At the RPBE on PBEsol geometries level, substitutional Sn (Mo site) at the 1/2⟨111⟩ dislocation of screw character in cubic molybdenum (Mo) (Im-3m) (1/2⟨111⟩ dislocation, line along ⟨111⟩, one defect every 8.1 Å along the dislocation) (remark: the same calculation in r2SCAN missed its lab check in other metals) shows a binding energy to the dislocation (positive if they attract) of 0.58 eV.